compound, system, method, remark, result
SiH2I2 adsorbed on Ni-terminated δ-Ni2Si(100) (axes b < a < c) precovered with 2.9 PF3 per nm², supercell area of 1.05 nm², rev-vdW-DF2, "this method missed its lab check on clean surfaces; the layer rearranges into a higher form than its reference, and a lower one may exist; a pose with a barely broken bond is lower; an adsorbate has partly split; an adsorbed state may be short-lived; it may split as it lands", ΔE_ads (negative for stable adsorption) -2.26 eV; coverage-induced change in adsorption energy from the clean surface (positive if weaker) 0.37 eV
"CF2 adsorbed on GaN(10-10), with one NH2 on each top Ga and one H on each top N", "coverage 1.01 per nm², intact", rev-vdW-DF2//r2SCAN+rVV10, "not checked against measurements; at best metastable, as a reacted form is lower in r2SCAN+rVV10", binding energy to the surface (negative if bound) -1.12 eV
H2 adsorbed on Ir(211) precovered with 2.2 hfac per nm², "1.82 nm² cell, hfac: hexafluoroacetylacetonate", r2SCAN+rVV10//rev-vdW-DF2, the same calculation in rev-vdW-DF2 missed its lab check on clean surfaces; it may split as it lands, ΔE_ads (negative for stable adsorption) -0.42 eV
ZrCl4(ads) on bare α-phase Al2O3(1-102), associative (non-dissociative) adsorption at 0.82 nm⁻², ωB97M-V//r2SCAN+rVV10, not checked against measurements, binding energy to the surface (negative if bound) -3.83 eV
SiH3Cl adsorbed on Si-terminated CoSi2(111) precovered with 2.7 Me-amd per nm², "1.49 nm² cell, Me-amd: N,N'-dimethylacetamidinate", optB88-vdW//rev-vdW-DF2, the same calculation in rev-vdW-DF2 missed its lab check on clean surfaces; the layer has a lower arrangement that the search missed, ΔE_ads (negative for stable adsorption) -0.66 eV
N2H4 adsorbed on the (321) face of molybdenum with an existing adlayer of 1.8 acac/nm², "1.67 nm² cell, acac: acetylacetonate", rev-vdW-DF2, this method missed its lab check on clean surfaces; the layer has a lower arrangement that the search missed, ΔE_ads (negative for stable adsorption) -1.76 eV
W(NtBu)2(NMe2)2 adsorbed on bare hexagonal La2O3(0001), associative (non-dissociative) adsorption at 0.62 nm⁻², RPBE-D3//r2SCAN+rVV10, not checked against measurements, binding energy to the surface (negative if bound) -1.57 eV
Ti(CH3CH(CH3)O)4 on Si/Ti-terminated Ti5Si3(0001), -, r2SCAN+rVV10//rev-vdW-DF2, "the same calculation in rev-vdW-DF2 missed its lab check; run without spin, with rev-vdW-DF2's change with spin added", "ΔE_ads (negative for stable adsorption) -4.08 eV; formation energy referenced to solid Ti and gas-phase CH4, H2O and H2 1.00 eV"
RuOF4 adsorbed on Ru(0001) already carrying 23.6 B adatoms per square nanometre, supercell area of 1.02 nm², optB88-vdW//rev-vdW-DF2, the same calculation in rev-vdW-DF2 missed its lab check on clean surfaces; it may split as it lands; the layer has a lower arrangement that the search missed; the search may have missed a lower arrangement of the layer, ΔE_ads (negative for stable adsorption) -4.88 eV
"pyridine adsorbed on Si(100)-(2×1), with one Br on each dimer atom", associative (non-dissociative) adsorption at 0.85 nm⁻², rev-vdW-DF2//r2SCAN+rVV10, not checked against measurements, binding energy to the surface (negative if bound) -0.31 eV
acetylacetone (enol) adsorbed on α-cristobalite SiO2(101) with 4.9 Si-H per nm², associative (non-dissociative) adsorption at 0.61 nm⁻², HSE06-D3//r2SCAN+rVV10, "not checked against measurements; at best metastable, as a reacted form is lower in r2SCAN+rVV10", binding energy to the surface (negative if bound) -0.46 eV
SiH2Cl2 on Si-terminated IrSi(011) (cell axes b < a < c) pre-covered with 19.1 Ir/nm², supercell area of 1.57 nm², RPBE//rev-vdW-DF2, the same calculation in rev-vdW-DF2 missed its lab check on clean surfaces; the surface itself rearranges; it may split as it lands, ΔE_ads (negative for stable adsorption) 0.14 eV
GaCl3 adsorbed on bare monoclinic HfO2(-111), "coverage 0.76 per nm², intact", rev-vdW-DF2//r2SCAN+rVV10, "not checked against measurements; counts from the monomer, though the vapour can be largely dimers", binding energy to the surface (negative if bound) -2.58 eV
AlI adsorbed on Al-terminated D023-ZrAl3(110), -, rev-vdW-DF2, this method missed its lab check, "ΔE_ads (negative for stable adsorption) -2.03 eV; E_form (ref. Al(s), HI(g), H2(g)) -1.54 eV"
tmeda adsorbed on Al-terminated Ni2Al3(10-11), tmeda: tetramethylethylenediamine, RPBE//rev-vdW-DF2, the same calculation in rev-vdW-DF2 missed its lab check, "ΔE_ads (negative for stable adsorption) -0.18 eV; formation energy relative to CH4(g), NH3(g) and H2(g) 6.97 eV"
"trisilylamine adsorbed on fluorinated bixbyite In2O3(111), with 3.4 bridging F per nm²", "coverage 0.56 per nm², intact", rev-vdW-DF2//r2SCAN+rVV10, "not checked against measurements; at best metastable, as a reacted form is lower in r2SCAN+rVV10; a bond of the surface opens", binding energy to the surface (negative if bound) -0.83 eV
CoH(PF3)4 on the Co/Si-terminated (100) surface of CoSi at an initial P coverage of 5.1 atoms nm⁻², supercell area of 1.56 nm², RPBE//rev-vdW-DF2, the same calculation in rev-vdW-DF2 missed its lab check on clean surfaces, ΔE_ads (negative for stable adsorption) 0.27 eV; coverage-induced change in adsorption energy from the clean surface (positive if weaker) -0.31 eV
"SiHMe3 adsorbed on fluorinated rutile TiO2(110), with 5.2 terminal F and 5.2 bridging F per nm²", "coverage 0.87 per nm², intact", HSE06-D3//r2SCAN+rVV10, "not checked against measurements; depends on the slab's thickness; the surface is metastable, as it has a lower form; at best metastable, as a reacted form is lower in r2SCAN+rVV10", binding energy to the surface (negative if bound) -0.44 eV
AlCl adsorbed on Rh(100), -, RPBE//rev-vdW-DF2, the same calculation in rev-vdW-DF2 missed its lab check, "ΔE_ads (negative for stable adsorption) -3.31 eV; E_form (ref. Al(s), HCl(g), H2(g)) -2.97 eV"
"CH2CHCHCH2/MoSi2(10-11) (hexagonal phase, Si termination)", -, optB88-vdW//rev-vdW-DF2, the same calculation in rev-vdW-DF2 missed its lab check, ΔE_ads (negative for stable adsorption) -1.54 eV; ΔE_f [CH4(g)/H2(g) reference] 3.16 eV
dicobalt hexacarbonyl tert-butylacetylene adsorbed on bare Cu2O(111), associative (non-dissociative) adsorption at 0.81 nm⁻², r2SCAN+rVV10, "not checked against measurements; partly dissociated, with a bond stretched by over 18%; the surface is metastable, as it has a lower form; a bond of the surface opens", binding energy to the surface (negative if bound) -1.88 eV
"Zr(NEtMe)4 adsorbed on 4H-SiC(0001), with one H on each top Si atom", "coverage 0.64 per nm², intact", rev-vdW-DF2//r2SCAN+rVV10, not checked against measurements, binding energy to the surface (negative if bound) -0.58 eV
"SiH3(NMe2) adsorbed on Ge(100)-(2×1), with one SH and one H on each dimer, and every SH on the same side of the row", associative (non-dissociative) adsorption at 0.78 nm⁻², HSE06-D3//r2SCAN+rVV10, "not checked against measurements; at best metastable, as a reacted form is lower in r2SCAN+rVV10", binding energy to the surface (negative if bound) -0.53 eV
"ZnEt2 adsorbed on fluorinated bixbyite Y2O3(111), with 9.3 F per nm²", associative (non-dissociative) adsorption at 0.52 nm⁻², RPBE-D3//r2SCAN+rVV10, not checked against measurements; one of several forms of this termination, binding energy to the surface (negative if bound) -0.55 eV
"WF6(ads) on a-Ta2O5, OH site density 4.7 /nm²", associative (non-dissociative) adsorption at 0.79 nm⁻², RPBE-D3//r2SCAN+rVV10, "not checked against measurements; one small patch, and a learned potential made the glass; the surface is metastable, as it has a lower form", binding energy to the surface (negative if bound) -0.78 eV
Al(C2H5)2(dmap) adsorbed on Al/Cu-terminated θ-CuAl2(101), dmap: 1-dimethylamino-2-propoxide, RPBE//rev-vdW-DF2, the same calculation in rev-vdW-DF2 missed its lab check, ΔE_ads (negative for stable adsorption) 0.05 eV; E_f [Al(s)/CH4(g)/H2O(g)/NH3(g)/H2(g) references] 7.82 eV
WF6 on Si-terminated tetragonal WSi2(112) with 4.8 preadsorbed I atoms per nm², supercell area of 1.24 nm², RPBE//rev-vdW-DF2, the same calculation in rev-vdW-DF2 missed its lab check on clean surfaces, ΔE_ads (negative for stable adsorption) 0.13 eV
W(CO)6 on the clean wurtzite ZnO(10-10) surface, associative (non-dissociative) adsorption at 0.75 nm⁻², HSE06-D3//r2SCAN+rVV10, not checked against measurements, binding energy to the surface (negative if bound) -1.56 eV
CH3 adsorbed on Al-terminated γ-TiAl(110) precovered with 8.8 Cl per nm², supercell area of 1.37 nm², optB88-vdW//rev-vdW-DF2, the same calculation in rev-vdW-DF2 missed its lab check on clean surfaces; the surface itself rearranges; the layer has a lower arrangement that the search missed; the search may have missed a lower arrangement of the layer; may include a further rebuilding of the surface; the layer is metastable, ΔE_ads (negative for stable adsorption) -2.48 eV
H2 adsorbed on Si-terminated TaSi2(10-12) with 11.8 × 10¹⁴ atoms/cm² of predeposited Si, supercell area of 1.53 nm², RPBE//rev-vdW-DF2, the same calculation in rev-vdW-DF2 missed its lab check on clean surfaces, ΔE_ads (negative for stable adsorption) 0.03 eV; coverage-induced change in adsorption energy from the clean surface (positive if weaker) 0.02 eV
"HNMe2 adsorbed on AlN(0001), with OH on three in four of the top Al atoms and H2O on the rest", associative (non-dissociative) adsorption at 1.00 nm⁻², rev-vdW-DF2//r2SCAN+rVV10, "not checked against measurements; the slab has an unscreened polarization field; the surface is metastable, as it has a lower form; at best metastable, as a reacted form is lower in r2SCAN+rVV10", binding energy to the surface (negative if bound) -0.63 eV
CH3 adsorbed on Ru/Si-terminated CsCl-type RuSi(110) precovered with 16.5 Ru per nm², supercell area of 0.97 nm², r2SCAN+rVV10//rev-vdW-DF2, the same calculation in rev-vdW-DF2 missed its lab check on clean surfaces; the program warned about an electronic state, ΔE_ads (negative for stable adsorption) -3.02 eV; coverage-induced change in adsorption energy from the clean surface (positive if weaker) -1.34 eV